Calculated properties

GaAs0.625Sb0.375/AlAs heterostructure on In0.375Al0.625As(001); HSE06 + SOC; barrier height for electrons going from GaAs0.625Sb0.375 to AlAs 0.140 eV; barrier height for holes going from GaAs0.625Sb0.375 to AlAs 0.832 eV; calculated band gap E_g of GaAs0.625Sb0.375 0.766 eV; calculated band gap E_g of AlAs 1.74 eV
MgS/Zn0.25Mg0.75S0.75Te0.25 heterostructure on GaAs(001); HSE06 + SOC; barrier height for electrons going from MgS to Zn0.25Mg0.75S0.75Te0.25 -0.203 eV; calculated band gap E_g of MgS 4.53 eV; calculated band gap E_g of Zn0.25Mg0.75S0.75Te0.25 2.77 eV
β-Al0.25In0.25Ga1.5O3/β-AlGaO3 heterostructure on β-Al0.5Ga1.5O3(001); a dielectric-dependent hybrid + SOC; barrier height for electrons going from β-Al0.25In0.25Ga1.5O3 to β-AlGaO3 0.957 eV; calculated band gap E_g of β-Al0.25In0.25Ga1.5O3 5.11 eV; calculated band gap E_g of β-AlGaO3 6.19 eV
Zn0.1875Cd0.8125Se/Hg0.1875Cd0.5Mg0.3125S0.5Se0.5 heterostructure on InP(001); HSE06 + SOC; barrier height for electrons going from Zn0.1875Cd0.8125Se to Hg0.1875Cd0.5Mg0.3125S0.5Se0.5 0.0439 eV; barrier height for holes going from Zn0.1875Cd0.8125Se to Hg0.1875Cd0.5Mg0.3125S0.5Se0.5 0.358 eV; calculated band gap E_g of Zn0.1875Cd0.8125Se 1.46 eV; calculated band gap E_g of Hg0.1875Cd0.5Mg0.3125S0.5Se0.5 1.86 eV
Sr0.5Pb0.5Sn0.75Ti0.25O3/K0.5Ag0.5NbO3 heterostructure on SrSnO3(001); a dielectric-dependent hybrid + SOC (remark: this method failed a lab check: barrier for electrons); barrier height for electrons going from Sr0.5Pb0.5Sn0.75Ti0.25O3 to K0.5Ag0.5NbO3 -1.57 eV
In0.125Ga0.875As0.125Sb0.875/In0.25Al0.75As0.375Sb0.625 on GaSb(001); HSE06 + SOC; barrier height for electrons going from In0.125Ga0.875As0.125Sb0.875 to In0.25Al0.75As0.375Sb0.625 0.529 eV; barrier height for holes going from In0.125Ga0.875As0.125Sb0.875 to In0.25Al0.75As0.375Sb0.625 0.465 eV; calculated band gap E_g of In0.125Ga0.875As0.125Sb0.875 0.404 eV; calculated band gap E_g of In0.25Al0.75As0.375Sb0.625 1.40 eV
GaAs0.5625Sb0.4375/In0.0625Al0.875Ga0.0625As heterostructure on AlAs0.75Sb0.25(001); HSE06 + SOC; barrier height for electrons going from GaAs0.5625Sb0.4375 to In0.0625Al0.875Ga0.0625As 0.136 eV; barrier height for holes going from GaAs0.5625Sb0.4375 to In0.0625Al0.875Ga0.0625As 0.878 eV; calculated band gap E_g of GaAs0.5625Sb0.4375 0.796 eV; calculated band gap E_g of In0.0625Al0.875Ga0.0625As 1.81 eV
ZnSe0.5Te0.5/Hg0.1875Cd0.5Mg0.3125S0.5Se0.5 heterostructure on InP(001); HSE06 + SOC; barrier height for electrons going from ZnSe0.5Te0.5 to Hg0.1875Cd0.5Mg0.3125S0.5Se0.5 -0.928 eV; barrier height for holes going from ZnSe0.5Te0.5 to Hg0.1875Cd0.5Mg0.3125S0.5Se0.5 0.850 eV; calculated band gap E_g of ZnSe0.5Te0.5 1.94 eV; calculated band gap E_g of Hg0.1875Cd0.5Mg0.3125S0.5Se0.5 1.86 eV
In0.3125Ga0.6875Sb/In0.4375Al0.5Ga0.0625Sb heterostructure on In0.125Al0.875Sb(001); HSE06 + SOC; barrier height for electrons going from In0.3125Ga0.6875Sb to In0.4375Al0.5Ga0.0625Sb 0.560 eV; barrier height for holes going from In0.3125Ga0.6875Sb to In0.4375Al0.5Ga0.0625Sb 0.191 eV; calculated band gap E_g of In0.3125Ga0.6875Sb 0.299 eV; calculated band gap E_g of In0.4375Al0.5Ga0.0625Sb 1.05 eV
Si0.09375Ge0.90625/Si0.875Sn0.125 heterostructure on Si(001); HSE06 + SOC; barrier height for electrons going from Si0.09375Ge0.90625 to Si0.875Sn0.125 -0.374 eV; barrier height for holes going from Si0.09375Ge0.90625 to Si0.875Sn0.125 0.461 eV; calculated band gap E_g of Si0.09375Ge0.90625 0.513 eV; calculated band gap E_g of Si0.875Sn0.125 0.600 eV
GaAs/Zn0.4375Cd0.5625S heterostructure on GaAs(110); HSE06 + SOC (remark: this method failed a lab check: barrier for electrons); barrier height for electrons going from GaAs to Zn0.4375Cd0.5625S -0.326 eV
In0.9375Ga0.0625As/In0.25Al0.75As on AlAs0.375Sb0.625(001); HSE06 + SOC; barrier height for electrons going from In0.9375Ga0.0625As to In0.25Al0.75As 0.999 eV; barrier height for holes going from In0.9375Ga0.0625As to In0.25Al0.75As 0.282 eV; calculated band gap E_g of In0.9375Ga0.0625As 0.334 eV; calculated band gap E_g of In0.25Al0.75As 1.61 eV